## wurtzite BeO (P63mc), As migration by the interstitial mechanism, path: the lowest for long-range travel, charge -1
r²SCAN results
remark: a rival form or path lies close; it may have changed its form; not checked against measurements
migration barrier Em (ε_biaxial = +2%, (001) plane): 1.105 eV

## sapphire (aluminum oxide), migration of the Br interstitial, path: the lowest for long-range travel, charge +1
r²SCAN results
remark: a rival form or path lies close; it may have changed its form; not checked against measurements
migration barrier Em (ε_biaxial = +2%, (001) plane): 1.830 eV

## InGaZnO₄ (IGZO) (P2/m), migration of the Br interstitial, with its cations ordered, path: the lowest for long-range travel along one line, charge +1
r²SCAN results
remark: a rival form or path lies close; it may have changed its form; not checked against measurements
migration barrier Em (ε_biaxial = +2%, (001) plane): 1.589 eV

## 4H-SiC (P63mc), Sn migration by the interstitial mechanism, path: the lowest for long-range travel within one plane, charge 0
r²SCAN results
remark: depends on the cell's size; a rival form or path lies close; it may have changed its form; not checked against measurements
migration barrier Em (ε_biaxial = +2%, (001) plane): 2.953 eV